Q: What does RPBE//r²SCAN+rVV10 give for the removal of one surface atom as SiI4(g) on Si(111) slab with I surface coverage of 5.2 atoms per square nanometre, built from the bare (2×2) surface with adatoms and rest atoms (surface unit cell of 1.53 nm²) (remark: not checked against measurements; a rebuilt layer, which a real surface needn't reach; an upper bound)?
A: The energy of removal at the most favourable site found, using surface ligands where any are needed is 4.80 eV.

Q: What does r²SCAN+rVV10 give for the removal of one surface atom as GeHCl2(g) on Ge(100)-(2×1), with one H on each dimer atom, after adsorbing 3.1 HCl per nm² (1.28 nm² cell) (remark: not checked against measurements; a rebuilt layer, which a real surface needn't reach; an upper bound)?
A: The energy of removal at the most favourable site found, using surface ligands where any are needed is 2.70 eV.